DFT results

formula & space group & system & functional & remark & result \\
\hline
β-O$_7$Si$_2$Y$_2$ & - & Ga atom occupying a Si lattice site ($\mathrm{Ga_{Si}}$), 1 of 6 replaced & DFT-PBEsol & - & net magnetic moment of the simulation cell (spin only) 0.999 Bohr magnetons; maximum atom-resolved spin moment 0.293 Bohr magnetons \\
Na$_2$O$_3$Ta & C2/m & Pb atom occupying a Na lattice site ($\mathrm{Pb_{Na}}$) (site 2 of 3), 1 of 12 replaced & DFT-PBEsol & - & net magnetic moment of the simulation cell (spin only) 1 Bohr magnetons; maximum atom-resolved spin moment 0.063 Bohr magnetons \\
ordered Ge$_{1.5}$Si$_{1.5}$N$_4$ & R3 & C atom occupying a N lattice site ($\mathrm{C_{N}}$) (next to 3 Ge), 1 of 16 replaced & DFT-PBE & - & net magnetic moment of the simulation cell (spin only) 1 Bohr magnetons; maximum atom-resolved spin moment 0.242 Bohr magnetons \\
GeS$_2$Se$_4$Sn$_2$ & - & As atom occupying a Se lattice site ($\mathrm{As_{Se}}$) (site 1 of 4) in a sheet, dopant: As, 12.5% & PBE+D3(BJ) & doubtful & net magnetic moment of the simulation cell (spin only) 0.000 Bohr magnetons; maximum atom-resolved spin moment 0.000 Bohr magnetons \\
B$_3$C$_6$N$_2$P & P1 & O atom occupying a N lattice site ($\mathrm{O_{N}}$) (site 2 of 2), 1 of 8 replaced & r2SCAN+D4 & - & net magnetic moment of the simulation cell (spin only) 1 Bohr magnetons; maximum atom-resolved spin moment 0.282 Bohr magnetons \\
HfTiO4 & Cm & Nb substituting for Ti (6-fold site), 25% Nb & PBEsol+U & - & net magnetic moment of the simulation cell (spin only) 1 Bohr magnetons; maximum atom-resolved spin moment 0.430 Bohr magnetons \\
ordered Sc$_{0.5}$Al$_{0.25}$In$_{0.25}$N & P2/m & Ti atom occupying an Al lattice site ($\mathrm{Ti_{Al}}$), 1 of 4 replaced & optB88-vdW & doubtful & net magnetic moment of the simulation cell (spin only) 0.092 Bohr magnetons; maximum atom-resolved spin moment 0.052 Bohr magnetons \\
AlAs$_5$Ga$_5$P & Pm & neutral vacant As site ($\mathrm{Va_{As}}$) (site 5 of 5), calculated in a cell of 24 atoms & PBE+D3(BJ) & doubtful & net magnetic moment of the simulation cell (spin only) 0.130 Bohr magnetons; maximum atom-resolved spin moment 0.014 Bohr magnetons \\
Ba2F2BrCl & P4mm & O substituting for Cl, 1 in 4 & DFT-PBEsol & - & net magnetic moment of the simulation cell (spin only) 1 Bohr magnetons \\
ordered Cd$_{0.75}$Hg$_{0.25}$Te & R3m & Sb atom occupying a Te lattice site ($\mathrm{Sb_{Te}}$) (site 4 of 4), 1 of 16 replaced & DFT-PBEsol & doubtful & net magnetic moment of the simulation cell (spin only) 0.471 Bohr magnetons; maximum atom-resolved spin moment 0.059 Bohr magnetons \\
ordered In$_{0.5}$Al$_{0.5}$P & P3m1 & neutral vacant In site ($\mathrm{Va_{In}}$) (site 1 of 2), calculated in a cell of 32 atoms & DFT (LDA) & doubtful & net magnetic moment of the simulation cell (spin only) 1.016 Bohr magnetons \\
ordered Mg$_{0.2}$Zn$_{0.8}$O & R3m & N atom occupying an O lattice site ($\mathrm{N_{O}}$) (site 4 of 5), dopant: N, 6.67% & PBEsol+D3(BJ) & - & net magnetic moment of the simulation cell (spin only) 1 Bohr magnetons; maximum atom-resolved spin moment 0.582 Bohr magnetons \\
S$_3$SeSnTi & P3m1 & Ta atom occupying a Ti lattice site ($\mathrm{Ta_{Ti}}$), 1 of 4 replaced & PBE+D3(BJ) & doubtful & net magnetic moment of the simulation cell (spin only) 0.098 Bohr magnetons; maximum atom-resolved spin moment 0.019 Bohr magnetons \\
ordered Si$_2$Sn$_{0.5}$Ge$_{0.5}$C & Pm & Bi atom occupying a Ge lattice site ($\mathrm{Bi_{Ge}}$), 1 of 4 replaced & DFT-PBE & doubtful: the moment doesn't fit the electron count, so bands are partly filled on this k-mesh & net magnetic moment of the simulation cell (spin only) 0.842 Bohr magnetons; maximum atom-resolved spin moment 0.125 Bohr magnetons \\
TaNbO5 & Pmm2 & neutral O vacancy (site 2 of 7), 28-atom cell & DFT-PBEsol & - & net magnetic moment of the simulation cell (spin only) 0.000 Bohr magnetons; maximum atom-resolved spin moment 0.000 Bohr magnetons \\
H$_2$LiN & C2 & neutral vacant Li site ($\mathrm{Va_{Li}}$) (4-fold site), calculated in a cell of 32 atoms & DFT-PBE & - & net magnetic moment of the simulation cell (spin only) 0.999 Bohr magnetons; maximum atom-resolved spin moment 0.157 Bohr magnetons \\
β-N$_4$Si$_3$ & - & S atom occupying a N lattice site ($\mathrm{S_{N}}$) (site 1 of 2), 1 of 24 replaced & mBJ & - & net magnetic moment of the simulation cell (spin only) 1 Bohr magnetons; maximum atom-resolved spin moment 0.027 Bohr magnetons \\
Cd3SSeTe & P1 & As substituting for Te (site 1 of 2), 1 in 4 & PBEsol+D3 & doubtful: the moment doesn't fit the electron count, so bands are partly filled on this k-mesh & net magnetic moment of the simulation cell (spin only) 0.555 Bohr magnetons; maximum atom-resolved spin moment 0.200 Bohr magnetons \\
alpha-CsCl & Pm-3m & neutral Cs vacancy, 32-atom cell & r2SCAN+rVV10 & doubtful: the moment doesn't fit the electron count, so bands are partly filled on this k-mesh & net magnetic moment of the simulation cell (spin only) 0.888 Bohr magnetons; maximum atom-resolved spin moment 0.060 Bohr magnetons \\
CaClF & Pmmn & Se atom occupying a Cl lattice site ($\mathrm{Se_{Cl}}$), doped with 12.5% selenium and biaxially strained by +1.2% in the (100) plane & DFT-PBE & - & net magnetic moment of the simulation cell (spin only) 1 Bohr magnetons; maximum atom-resolved spin moment 0.487 Bohr magnetons \\
ClNSr$_2$ & R$\bar{3}$m & neutral vacant Sr site ($\mathrm{Va_{Sr}}$), +1% biaxial strain in the (0001) plane, 28-atom supercell & DFT-r2SCAN & - & net magnetic moment of the simulation cell (spin only) 2 Bohr magnetons; maximum atom-resolved spin moment 0.421 Bohr magnetons \\
ordered Cd$_{0.5}$Hg$_{0.5}$S$_{0.5}$Te$_{0.5}$ & P3m1 & P atom occupying a S lattice site ($\mathrm{P_{S}}$) (next to 1 Cd and 3 Hg), 1 of 8 replaced & revPBE+D3(BJ) & doubtful & net magnetic moment of the simulation cell (spin only) 0.000 Bohr magnetons; maximum atom-resolved spin moment 0.000 Bohr magnetons \\
Al$_2$InP$_3$ & Imm2 & neutral Al on the P site ($\mathrm{Al_{P}}$) (next to 2 Al and 2 In), calculated in a cell of 30 atoms & DFT-PBEsol & doubtful: the moment doesn't fit the electron count, so bands are partly filled on this k-mesh & net magnetic moment of the simulation cell (spin only) 0.666 Bohr magnetons; maximum atom-resolved spin moment 0.052 Bohr magnetons \\
Ta2O5 & Cmmm & N substituting for O (site 3 of 3), 10% N & DFT (LDA) & - & net magnetic moment of the simulation cell (spin only) 1 Bohr magnetons \\